Calculated properties

| Crystal | Symmetry | System | Theory | Remark | Result | observed |
|---|---|---|---|---|---|---|
| TaWV2Ge2 | P4mm, no. 99 | - | PET-MAD-S 1.6 (machine-learned potential) | without LO-TO splitting | top zone-centre optical mode 329 cm^-1 | - |
| As2Se3 | P-3m1 | +0.8% biaxial strain in the (0001) plane | HSE06+D3 | - | lowest Γ-point phonon frequency excluding acoustic modes (imaginary reported as negative) -29.70 cm^-1 | - |
| LiCa2AgBr6 | R3 | +4.5% uniaxial strain along [1-100], other dimensions held | DFT-PBEsol | - | strain energy Es 6.447 meV atom⁻¹; uniaxial stress (+ tensile, − compressive) 1.595 GPa | - |
| HfTiMnNi | P4mm, no. 99 | - | MS-PBEl | - | E_form -0.37 eV/atom | - |
| CdAlNO | Pmc2_1, no. 26 | - | DD-RSH-CAM | - | calculated energy gap 2.59 eV | - |
| La2Y2O4TeSe | Amm2, no. 38 | - | DFT-PBEsol | - | static dielectric constant 26.6 | - |
| LiGaTe2 | P-4m2, no. 115 | - | DFT-r2SCAN | - | calculated minimum direct energy gap 1.051 eV | LiGaTe2 (chalcopyrite, I-42d): band gap = 2.31 eV |
| BaMgCu2P2 | P-3m1, no. 164 | -0.5% (11-20) biaxial strain | BEEF-vdW | - | cell volume per atom 19.1 Å³ per atom | - |
| Li3SbS3Te | R3m, no. 160 | - | DSH | - | calculated energy gap 3.86 eV | - |
| Ta5Nb | P4/mmm, no. 123 | - | MACE-MPA-0 (machine-learned potential) | - | polycrystalline shear modulus in the Voigt-Reuss-Hill approximation 29.78 GPa; isotropic Young's modulus in the Voigt–Reuss–Hill (VRH) scheme 84.98 GPa; elastic constant C11 236.6 GPa; elastic constant C12 170.8 GPa; elastic constant C13 171.4 GPa; elastic constant C33 238.6 GPa | - |
| HfTaNbC3 | P-3m1, no. 164 | - | DFT-HSE06 | - | K0 309 GPa | - |
| Cs3PS3 | R3m, no. 160 | - | DFT-HSE06 | - | E_form -1.01 eV/atom | - |